Computed values

Task: estimate the DFT-PBEsol result for Sn_Sb (site 1 of 2) in In6NPSb4 (Pmm2) (site fraction 1/8).
Answer: average DOS within approximately ±0.4 eV of the Fermi level 0.190 states/eV per atom

Task: estimate the vdW-DF-cx result for Pb_Sn in SnAlGa5 (P4/mmm) (site fraction 1/4).
Answer: average DOS within approximately ±0.4 eV of the Fermi level 0.394 states/eV per atom

Task: estimate the LAK result for the (110) facet of LiAlSe2 (lithium aluminum selenide) (I-42d) (thickness t = 8.3 Å) (remark: doubtful: it includes the strain energy of another functional's geometry).
Answer: γ_surf 0.6 J m-2

Q: What does r²SCAN+D3(BJ)+SOC give for a (10-10)-oriented GaAg2PdY4 surface (R-3m) (thickness t = 5.8 Å)?
A: The average DOS within approximately ±0.2 eV of the Fermi level is 0.827 states/eV per atom.